Calculated properties

r2SCAN with a full core hole predicts that an O atom (neighbours Ga at 1.88 Å (which has 5 O), Zn at 1.93 Å (5 O), In at 2.13 Å (6 O)) in amorphous form of InGaZnO₄ (undefected host, quenched structure no. 7, broadening width 1 eV, energies corrected to reproduce the experimental peak in ZnO) (remark: such values missed their lab check; a learned potential made the glass) has an onset of the O K-edge absorption (where the cross-section reaches 0.25 Mb) of 531.68 eV, a centroid of the O K-edge absorption (over 528 to 548 eV) of 538.82 eV, a peak energy of the O K-edge absorption (1st of 4 peaks) of 533.6 eV, a peak energy of the O K-edge absorption (2nd of 4 peaks) of 538.4 eV, a peak energy of the O K-edge absorption (3rd of 4 peaks) of 540.7 eV and a peak energy of the O K-edge absorption (4th of 4 peaks) of 547.3 eV. PBE0-D3(BJ)//ωB97X-D3(BJ) gives the reactant complex of the gas-phase ligand exchange Cu(iPr-amd) + SiH2Cl2 → CuCl + SiH2ClN(C(CH3)(NCH(CH3)2))(CH(CH3)2) (singlet; iPr-amd: N,N'-diisopropylacetamidinate) (remark: not checked against measurements) an enthalpy at 298 K relative to the separated reactants of -99.9 kJ/mol. detailed balance with unit sticking on r2SCAN+rVV10//rev-vdW-DF2 predicts that CoF₂ on the (0001) surface of cobalt (remark: the same calculation in rev-vdW-DF2 missed its lab check on binding energies) has a log10 of the desorption rate constant in s⁻¹ (200 °C) of -11.0, a log10 of the desorption rate constant in s⁻¹ (300 °C) of -6.2 and a log10 of the desorption rate constant in s⁻¹ (400 °C) of -2.8. ωB97M-V/SMD//B3LYP-D4 with no outer waters gives [CrCl₃(OH)(H₂O)₂]⁻(aq) (quartet state, octahedral geometry) an intrinsic atomic orbital charge on Cr of 1.32 e, a mean intrinsic atomic orbital charge per Cl ligand of -0.66 e, a mean intrinsic atomic orbital charge per water ligand of 0.13 e, an intrinsic atomic orbital charge on the hydroxide ligand of -0.60 e, an intrinsic atomic orbital charge on the most positive H of 0.430 e and a spin population on Cr of 2.94. LAK with a full core hole on r2SCAN geometries predicts that an O atom (neighbours Zn at 1.99 Å (which has 5 O), Zn at 2.04 Å (4 O), Zn at 2.08 Å (4 O), In at 2.19 Å (6 O)) in amorphous ternary oxide containing indium and zinc in a mole ratio of 1 to 3 (undefected host, quenched structure no. 4, broadening width 1 eV, energies corrected to reproduce the experimental peak in ZnO) (remark: not checked against measurements; a learned potential made the glass) has a peak cross-section of the O K-edge absorption (1st of 3 peaks) of 0.94 Mb, a peak cross-section of the O K-edge absorption (2nd of 3 peaks) of 0.84 Mb and a peak cross-section of the O K-edge absorption (3rd of 3 peaks) of 0.47 Mb. HSE06-D3(BJ)//r2SCAN+rVV10 gives the reaction AsH2C(CH3)3(g) → AsHC(CH3)3* + H* (dissociative adsorption) at the two atoms of the upper terrace's last dimer (bare Si and bare Si) on clean silicon (001) 2×1 surface with SB steps of the rebonded type (4.73 nm² supercell) (remark: r2SCAN+rVV10 missed its lab check on barriers; a bare dimer is flat rather than buckled in some state; a structure isn't fully relaxed; the steps were kept buckled, though a level form with spins is lower in some methods) a reverse barrier of 1.68 eV. transition-state theory on r2SCAN+rVV10 predicts that the reaction O-AlMe2* + H → O-AlMe(CH2)* + H2 (hydrogen abstraction by a radical; following O-H* + AlMe3 → O-AlMe2* + CH4; the grafted Al is bonded to one O and one OH of the surface) on OH-terminated α-cristobalite SiO₂(101), 4.9 single SiOH/nm² (1.63 nm² supercell) (remark: not checked against measurements) has a log10 of the rate of crossing the barrier in s⁻¹ (from the gas at 1 Torr, per free site, 100 °C) of 4.8, a log10 of the rate of crossing the barrier in s⁻¹ (from the gas at 1 Torr, per free site, 200 °C) of 4.8, a log10 of the rate of crossing the barrier in s⁻¹ (from the gas at 1 Torr, per free site, 300 °C) of 4.9 and a log10 of the rate of crossing the barrier in s⁻¹ (from the gas at 1 Torr, per free site, 400 °C) of 5.0. r2SCAN on r2SCAN+rVV10 geometries gives a free-standing (111) slab of polar orthorhombic (Pca21) Hf₀.₅Zr₀.₅O₂ with 5 cation layers (polar axis c, Hf and Zr in alternate planes, with 1 × (3 O replaced by 2 N) on each face per 45 Å² cell) (remark: not checked against measurements) an energy of the crystal that it was cut from relative to the bulk monoclinic (P21/c) phase of 54.6 meV per cation and a vacuum level at the polarization's positive face minus that at its negative face of -1.29 eV. optB88-vdW//rev-vdW-DF2 gives the elementary step SiHI* + * → SiH* + I* on CoSi₂(111) with Si termination (remark: the same calculation in rev-vdW-DF2 missed its lab check) an activation barrier from the adsorbed reactant of 0.42 eV. PBEsol gives rutile TiO₂ with 2 Al_Ti and 1 V_O per 16-f.u. cell (lowest-energy config. found, (001) film, ε_biaxial = 0%, SG Cm) (remark: not checked against measurements) a calculated band gap of 2.0 eV. rev-vdW-DF2 gives substitutional defect Al_S in an unsupported 2H-WS₂ sheet one monolayer thick a most stable charge with Fermi level in mid gap of 0.00 e. RPBE//rev-vdW-DF2 predicts that the reaction SiHBr3* → SiBr3* + H* on Si-terminated TiSi(210) (axes b < c < a) (remark: not checked against measurements) has a reaction energy (each species adsorbed separately) of -0.38 eV.